DFT results

HSE06 hybrid DFT gives the V_O-Sn_Si complex in low quartz (SiO₂) (charge +1, spin 1/2, about C1 symmetry, nucleus: O with 1 Si at 1.60 Å and 1 Sn at 1.94 Å, 1.94 Å from the atom with the most spin) (remark: this charge is never the stable one) a smallest-magnitude principal value of the ¹⁷O hyperfine tensor of -61.3 MHz, a ¹⁷O A-tensor eigenvalue of intermediate magnitude of -62.0 MHz, a ¹⁷O A-tensor eigenvalue of largest magnitude of -99.4 MHz and a core-polarisation term of the isotropic ¹⁷O HFCC of 8.85 MHz.